First-principles data

non-crystalline In–Ga–Zn oxide with [In]:[Ga]:[Zn] = 4:1:1, O atom (bonded to 2 In, 1 Ga and 1 Zn; 3.22 Å from the defect) at interstitial H (charge -1; as H on metal; nearest metals In at 1.7 Å, In at 2.1 Å, In at 3.1 Å, Ga at 3.2 Å and Ga at 3.4 Å) by DFT (r2SCAN) (remark: such values missed their lab check; a learned potential made the glass; usually not the lowest form at this charge) → quadrupole coupling C_Q of ¹⁷O 3.49 MHz, field-gradient asymmetry η 0.16
N dopant at the O site of amorphous Ga-Zn-O with cation ratio Ga:Zn = 1:5, average of 3 substituted O sites with 1 Ga and 2 Zn neighbors by hybrid DFT (HSE06) (remark: a learned potential made the glass; not checked against measurements, and a related check on crystals missed; a single hole may be bound too weakly) → effective correlation energy U 0.26 eV
C₂O₄²⁻ dissolved in water, singlet; ligand, in any protonation state: oxalate by B3LYP-D4/C-PCM with no outer waters → highest harmonic wavenumber 1553 cm-1
Si (001) (2×1 phase, H-capped elsewhere), band of the twist of SiH2 bonded to Cl and Ge (one mode per cell) at the reacting site after the step SiH2Cl2(g) → SiH2Cl* + Cl* (at neighbouring atoms of two dimers in one row (bare Ge and bare Ge)), 2.4 nm² per periodic cell by rev-vdW-DF2 (remark: not checked against measurements; the product may have lower forms) → infrared intensity (per cell, field normal to the surface) 4.2 km/mol